free monolayer of h-BN, one impact of a neutral 35 eV Ar atom, incident along the normal, aimed at a point 0.1 Å from the highest B atom, on a line that passes 0.10 Å from B at the top and 1.38 Å from N at the top, slab at 0 K, depths below the host's highest atom, negative above it by r2SCAN molecular dynamics (remark: one trajectory, not a mean) => potential energy change at 65.9 fs 19.88 eV, potential energy change at 107.3 fs 16.32 eV, potential energy change at 134.6 fs 15.28 eV, potential energy change at 175.6 fs 17.09 eV, potential energy change at 255.8 fs 12.84 eV
hydroxylated monoclinic HfO2(001), with 7.6 bridging OH per nm², then modified (OH replaced by F: 5.7 per nm²), recoil ejection of Hf from the surface, outward normal kick of 21.52 eV, Hf site with 4 Hf-O and 2 Hf-F bonds to the surface, 1.16 Å down from the uppermost atom, 1.06 nm² surface cell at 0 K, one trajectory by r2SCAN molecular dynamics (remark: may be off, as the trajectory didn't conserve energy well) => potential energy change at 110.8 fs 12.41 eV, potential energy change at 136.04 fs 11.99 eV, potential energy change at 166 fs 12.45 eV, potential energy change at 191.5 fs 12.62 eV, potential energy change at 221.5 fs 13.79 eV, potential energy change at 253 fs 14.15 eV
amorphous SiO2 with free OH at a surface density of 1.4 groups/nm², one impact of a neutral 25 eV Ne atom, target at 0 K, bombarded at normal incidence, line of incidence 0.34 Å from O (0.6 Å below the surface) and 1.46 Å from Si (1.2 Å below), depth zero at the highest host atom, negative on the vacuum side by r2SCAN molecular dynamics (remark: the total energy wasn't well conserved; one trajectory, not a mean; a learned potential made the glass) => potential energy change at 365.4 fs 8.15 eV
wz-ZnO(10-10) (bare, then O exchanged for 2 F, 0.7/nm²), recoil ejection of ZnF from the surface, ZnF (bridging ligands included) given a 8.314 eV kick normal to and out of the surface, 2 Zn-O, 1 Zn-F and 1 F-Zn bonds to the surface, Zn lying 1.36 Å below the top atom, 1.34 nm² lateral cell, 0 K, one MD run by r2SCAN molecular dynamics => potential energy change at 13.54 fs 1.11 eV, potential energy change at 24.92 fs 2.39 eV, potential energy change at 40.88 fs 4.08 eV, potential energy change at 62.09 fs 5.50 eV, potential energy change at 88.87 fs 5.93 eV, potential energy change at 124.86 fs 6.07 eV
pristine W(110) after an uptake of 1.2 H atoms nm⁻², recoil ejection of W from the surface, outward kick perpendicular to the surface on the W atom (10 W-W plus 1 W-H surface bonds, 1.10 Å below the top atom), 0.85 nm² supercell at 0 K, one trajectory after 11.1 eV recoil by r2SCAN molecular dynamics => potential energy change at 164.27 fs 9.59 eV, potential energy change at 211.48 fs 9.75 eV, potential energy change at 267.52 fs 10.05 eV
pristine Al(110) after an uptake of 4.4 Cl atoms nm⁻², recoil ejection of Cl from the surface, single trajectory, topmost Cl bonded to 1 surface Al atom and given 4.973 eV of kinetic energy along the outward normal, 0.90 nm² supercell, T = 0 K by r2SCAN molecular dynamics => potential energy change at 116.24 fs 4.20 eV
single WS2 sheet, one impact of a neutral 25 eV Ar atom, normal incidence, on a line 0.49 Å from S at the top and 1.42 Å from W 1.6 Å below the top, slab at 0 K, depth measured down from the highest host atom, negative above it by r2SCAN molecular dynamics (remark: one trajectory, not a mean) => potential energy change at 613.9 fs 11.94 eV
Si3N4 (amorphous, with F and NH, rearranged), one impact of a neutral 25 eV Ne atom, incident along the surface normal, on a trajectory passing 1.77 Å from the H atom 0.7 Å above the top and 1.30 Å from the N atom at the top, substrate at 0 K, depth measured down from the topmost host atom, negative above it by r2SCAN molecular dynamics (remark: one trajectory, not a mean; a learned potential made the glass) => potential energy change at 0.8 fs 0.01 eV, potential energy change at 5 fs 0.11 eV, potential energy change at 9.3 fs 0.95 eV, potential energy change at 13.7 fs 4.15 eV, potential energy change at 18.6 fs 7.64 eV, potential energy change at 23.5 fs 12.88 eV
Si0.5Ge0.5(100)-(2×1), with one H on each dimer atom, then modified (added O: 0.8 per nm²), recoil ejection of SiO from the surface, kick along the outward normal to the group SiO as a whole with ligands that it shared with its neighbours, which has 3 Si-Ge and 1 O-Si bonds to the surface and whose Si lies 2.83 Å below the highest atom, 1.22 nm² cell at 0 K, one trajectory after a recoil of 10.31 eV by r2SCAN molecular dynamics => potential energy change at 87.3 fs 7.27 eV, potential energy change at 105.3 fs 7.38 eV, potential energy change at 123.3 fs 7.62 eV, potential energy change at 142.8 fs 7.64 eV, potential energy change at 162.3 fs 7.63 eV
adsorbate-free Ag(100), recoil ejection of Ag from the surface, outermost silver atom, bonded to 8 Ag neighbors in the surface, launched outward along the normal with 3.781 eV, 1.33 nm² surface cell at 0 K, one trajectory by r2SCAN molecular dynamics => potential energy change at 22.18 fs 0.34 eV, potential energy change at 40.82 fs 0.79 eV, potential energy change at 65.33 fs 1.39 eV, potential energy change at 93.27 fs 1.98 eV, potential energy change at 120.41 fs 2.44 eV, potential energy change at 156.38 fs 2.89 eV
monolayer of WSe2, one impact of a neutral 25 eV Ar atom, incident along the normal, aimed at a point 0.1 Å from the middle of the widest gap between the top atoms, on a line that passes 1.81 Å from Se at the top and 1.94 Å from Se at the top, slab at 0 K, depths below the host's highest atom, negative above it by r2SCAN molecular dynamics (remark: one trajectory, not a mean) => potential energy change at 223 fs 9.91 eV, potential energy change at 306.2 fs 11.40 eV
initially bare Mo(110), then modified (added Br: 7.2 per nm²), recoil ejection of Br from the surface, kick along the outward normal to the Br atom, which has 3 Br-Mo bonds to the surface and is outermost, 0.84 nm² cell at 0 K, one trajectory after a recoil of 3.983 eV by r2SCAN molecular dynamics (remark: the fragment may still share charge with the slab where its flight was stopped) => potential energy change at 17.1 fs 0.56 eV, potential energy change at 37.1 fs 1.35 eV, potential energy change at 60.4 fs 1.95 eV, potential energy change at 82.91 fs 2.37 eV, potential energy change at 114.22 fs 2.78 eV, potential energy change at 149.69 fs 2.98 eV
amorphous InGaZnO4 (bare surface), one impact of a neutral 15 eV Ar atom, target at 0 K, bombarded at normal incidence, line of incidence 0.86 Å from O (2.0 Å below the surface) and 1.02 Å from Zn (2.0 Å below), depth zero at the highest host atom, negative on the vacuum side by r2SCAN molecular dynamics (remark: the total energy wasn't well conserved; one trajectory, not a mean; a learned potential made the glass) => potential energy change at 514.7 fs 3.52 eV
α-Al2O3(0001) originally bare, then O → 2 Cl substitution at 2.9 per nm², recoil ejection of Cl from the surface, individual trajectory of chlorine recoiling perpendicularly outward from 0.24 Å below the slab's highest atom, initial kinetic energy 7.816 eV, 2 Cl–Al bonds to the surface, 0 K, 1.37 nm² cell by r2SCAN molecular dynamics (remark: the fragment may still share charge with the slab where its flight was stopped) => potential energy change at 82.37 fs 5.73 eV
adsorbate-free Cu(111), one impact of a neutral 25 eV F atom, normal incidence, impact parameters 0.71 and 1.90 Å to two top-layer Cu atoms, slab at 0 K, depth measured from the topmost host atom, positive inward by r2SCAN molecular dynamics (remark: one trajectory, not a mean) => potential energy change at 0.5 fs -1.97 eV, potential energy change at 4.3 fs -3.18 eV, potential energy change at 8 fs -3.27 eV, potential energy change at 12.1 fs 9.67 eV, potential energy change at 12.8 fs 11.19 eV, potential energy change at 17.7 fs -0.08 eV
bromine-terminated silicon (100) in the 2×1 reconstruction (one Br at each end of every dimer), one impact of a neutral 25 eV Ne atom, perpendicular incidence, target point 0.1 Å from the highest Si, line 0.77 Å from Br lying 2.1 Å above the top and 0.10 Å from Si lying at the top, substrate at 0 K, depth zero at the host's highest atom and negative above it by r2SCAN molecular dynamics (remark: one trajectory, not a mean) => potential energy change at 27.1 fs 2.45 eV, potential energy change at 33.1 fs 7.98 eV, potential energy change at 42.5 fs 4.00 eV, potential energy change at 49.8 fs 1.40 eV, potential energy change at 63.7 fs 2.61 eV, potential energy change at 70.6 fs 3.35 eV
bare tetragonal SrTiO3(001), SrO-ended, recoil ejection of Sr from the surface, individual trajectory of strontium recoiling perpendicularly outward from 0.19 Å below the slab's highest atom, initial kinetic energy 11.77 eV, 8 Sr–O bonds to the surface, 0 K, 1.21 nm² cell by r2SCAN molecular dynamics => potential energy change at 10.14 fs 0.65 eV, potential energy change at 21.35 fs 1.86 eV, potential energy change at 33.5 fs 3.34 eV, potential energy change at 44.71 fs 5.03 eV, potential energy change at 60.47 fs 7.39 eV, potential energy change at 78.47 fs 8.62 eV
Ge(100)-(2×1) with one SH–H pair on every dimer, SH all on the same side of the row, recoil ejection of H from the surface, H atom 0.89 Å below the topmost atom, with 1 H-Ge bond to the surface, 3.314 eV recoil along the outward surface normal, 1.28 nm² cell, 0 K, single trajectory by r2SCAN molecular dynamics => potential energy change at 2.26 fs 1.03 eV, potential energy change at 5.28 fs 2.29 eV, potential energy change at 9.8 fs 2.81 eV, potential energy change at 16.14 fs 3.02 eV
initially clean MgO(100) in which O is replaced by 2 Cl, 5.7 per square nanometre, recoil ejection of MgCl from the surface, MgCl kicked as a unit along the outward surface normal, shared ligands included, bound by 5 Mg-Cl and 1 Cl-Mg bonds, Mg 1.42 Å below the topmost atom, 1.41 nm² supercell, T = 0 K, one 7.92 eV recoil trajectory by r2SCAN molecular dynamics => potential energy change at 88.63 fs 3.85 eV, potential energy change at 113.99 fs 3.73 eV, potential energy change at 140.81 fs 4.02 eV, potential energy change at 170.06 fs 4.49 eV, potential energy change at 208.69 fs 4.48 eV, potential energy change at 258.55 fs 4.46 eV
clean InP(110) surface, recoil ejection of P from the surface, cell 1.47 nm², 0 K, P lying 0.01 Å below the highest atom (3 P-In bonds to the surface) recoiling with 6.967 eV at 50° from the outward normal, azimuth random and open, single trajectory by r2SCAN molecular dynamics => potential energy change at 12.78 fs 1.69 eV, potential energy change at 24.53 fs 2.75 eV, potential energy change at 37.75 fs 3.55 eV, potential energy change at 50.39 fs 4.17 eV, potential energy change at 67.21 fs 4.72 eV, potential energy change at 92.42 fs 4.99 eV
bare anatase TiO2(101), recoil ejection of O from the surface, kick along the outward normal to the O atom, which has 2 O-Ti bonds to the surface and is outermost, 1.16 nm² cell at 0 K, one trajectory after a recoil of 9.947 eV by r2SCAN molecular dynamics => potential energy change at 5.09 fs 2.04 eV, potential energy change at 11.2 fs 5.01 eV, potential energy change at 18.98 fs 6.40 eV, potential energy change at 26.69 fs 7.11 eV, potential energy change at 37.64 fs 7.69 eV, potential energy change at 52.86 fs 8.10 eV
2D MoS2 (one layer) with added O at 8.6 nm⁻², recoil ejection of SO from the surface, 3.075 eV center-of-mass recoil of SO along the outward normal, with its S atom 3.25 Å below the highest atom and 2 S-O bonds to the substrate, cell area 1.40 nm², T = 0 K, one trajectory by r2SCAN molecular dynamics (remark: may be off, as the trajectory didn't conserve energy well) => potential energy change at 146.37 fs 1.53 eV, potential energy change at 179.37 fs 1.71 eV, potential energy change at 215.36 fs 1.83 eV, potential energy change at 263.36 fs 1.95 eV, potential energy change at 314.36 fs 2.13 eV, potential energy change at 377.36 fs 1.72 eV
GaN(0001) surface with Cl at three-quarter coverage with respect to the top Ga layer, recoil ejection of Cl from the surface, individual trajectory of chlorine recoiling perpendicularly outward from 0.24 Å below the slab's highest atom, initial kinetic energy 4.682 eV, 2 Cl–Ga bonds to the surface, 0 K, 1.05 nm² cell by r2SCAN molecular dynamics (remark: the fragment may still share charge with the slab where its flight was stopped) => potential energy change at 10.36 fs 0.70 eV, potential energy change at 22.76 fs 1.75 eV, potential energy change at 37.51 fs 2.60 eV, potential energy change at 54.27 fs 3.12 eV, potential energy change at 71.11 fs 3.38 eV, potential energy change at 93.56 fs 3.54 eV
a-Si2N2O bearing 1.7 NH2, 3.4 OH and 3.4 NH per nm², recoil ejection of H from the surface, single trajectory, topmost H bonded to 1 surface N atom and given 5.65 eV of kinetic energy along the outward normal, 1.18 nm² supercell, T = 0 K by r2SCAN molecular dynamics (remark: a learned potential made the glass) => potential energy change at 1.74 fs 1.83 eV, potential energy change at 4.13 fs 4.05 eV, potential energy change at 8.95 fs 4.96 eV, potential energy change at 16.71 fs 5.17 eV, potential energy change at 24.72 fs 5.12 eV, potential energy change at 31.74 fs 5.05 eV